MnFeAs in P6̄2m (biaxially strained by +2% in the (0001) plane) was studied in LAK, where its magnetic moment equals 1.62 μB per atom.